DFT results

When NiMo6Te8 (P1, no. 1) is calculated with r2SCAN+rVV10, the volume is 24 Å³/atom.
When LaSc4Au5 (P4/mmm) is calculated with r2SCAN+rVV10, the shear modulus is 39 GPa and the Young's modulus is 104 GPa.
We ran r²SCAN on BaGaAlTe4(100) surface (P4/nbm, no. 125) (remark: on (100), nearest to Ga and Te) and found that its barrier to splitting adsorbed H2 in r2SCAN is 1.48 eV, its barrier to splitting gaseous H2 in r2SCAN is 1.388 eV and its transition-state energy for splitting H2 in r2SCAN is 1.39 eV.
We ran r²SCAN on orthorhombic perovskite TbFeO3(121) surface and found that its adsorption energy of whole H2 in r2SCAN is -0.12 eV.
When CrB-type ScSi(010) surface is calculated with r²SCAN, the surface energy is 1.2 J/m2.
We ran the study of a defect (r2SCAN, against HSE06's band edges) on O in an interstitial position (O(i)) in Ag3SbS4 (Pmn2_1, no. 31) and found that its defect's formation energy in mid-gap, under the growth that favours it is 1.80 eV and its interstitial's formation energy in mid-gap, from its element is -0.08 eV.
We ran HSE06 on LiZn2AlSe4 (I-42m, no. 121) and found that its volume is 23 Å³/atom.
We ran r²SCAN on Ba3Nb4O12 (P4/mmm, no. 123) and found that its shear modulus is 105 GPa and its Young's modulus is 266 GPa.
When Fe4Al3Si (P-1) is calculated with r²SCAN, the shear modulus is 59 GPa and the Young's modulus is 153 GPa.
We ran r²SCAN on V4Ru5Zn(11-20) surface (R-3m, no. 166) and found that its surface energy is 2.6 J/m2.
When Er2SiI2 (R-3m, no. 166) is calculated with HSE06+D3 (remark: 4f moments left out), the magnetic moment is 0.0 μB/atom.
When substitutional Mn on the Ti site (Mn(Ti)) in Ti3SnO8 (Immm, no. 71) is calculated with r2SCAN, against HSE06's band edges, the defect's acceptor level, above the valence-band top is 2.13 eV and the defect's deepest level, from the nearer band edge is 1.25 eV.
We ran r2SCAN+rVV10 on Ca16Mg7MnBi16 (P1, no. 1) (remark: the magnetic order is undecided) and found that its magnetic moment is 0.0 μB/atom.
When calcium ferrite-type CaAl2O4(101) surface (Pnma, no. 62) is calculated with r2SCAN+rVV10, the surface energy is 2.0 J/m2.
We ran r²SCAN on SrAg2Au (I4/mmm, no. 139) and found that its magnetic moment is 0.0 μB/atom.
When ZnZrN2(210) surface (Pna2_1, no. 33) is calculated with r²SCAN (remark: may be polar), the surface energy is 1.7 J/m2.